Computed values

Within r2SCAN for the defects, against the other code's G0W0 band edges, pyrochlore Y2Ti2O7 is found to have a p-type doping limit above G0W0's valence-band top of 1.75 eV and a n-type doping limit below G0W0's conduction-band bottom of 0.55 eV.
spinel MgSc2Te4 was studied in r2SCAN+rVV10 for the defects, against the other code's G0W0 band edges, where its p-type doping limit above G0W0's valence-band top equals 0.29 eV and its n-type doping limit below G0W0's conduction-band bottom equals -0.35 eV.
SrSiO3 (P-1) was studied in r2SCAN for the defects, against the other code's G0W0 band edges, where its p-type doping limit above G0W0's valence-band top equals 1.54 eV and its n-type doping limit below G0W0's conduction-band bottom equals 0.93 eV.
Within r2SCAN for the defects, against the other code's G0W0 band edges, Ca2MgO3 (P-3m1) is found to have a p-type doping limit above G0W0's valence-band top of 0.90 eV and a n-type doping limit below G0W0's conduction-band bottom of 1.06 eV.